Calculated properties

TaPt6Cu (P4/mmm) was studied in DFT-r2SCAN, where its spectral position of the reflectivity minimum equals 720 nm and its reflectivity at the bottom of the spectral dip equals 58 %.
Within DFT-r2SCAN, Ti2Fe5AlB2 (P4/mbm) is found to have an average Bader volume of Ti of 9.2 Å^3, an average Bader volume of Fe of 13.1 Å^3, an average Bader volume of Al of 6.6 Å^3 and an average Bader volume of B of 8.6 Å^3.